With r2SCAN, we obtain for Zn-doped Σ11 (113)[11̄0] symmetric tilt grain boundary in fcc Ir (solute replacing Ir at 2.3 Å from the GB plane, coverage of 1 atom per 0.86 nm²) (remark: this method missed its lab check) a solute binding energy relative to a substitutional site in bulk Ir, negative if bound of 0.05 eV.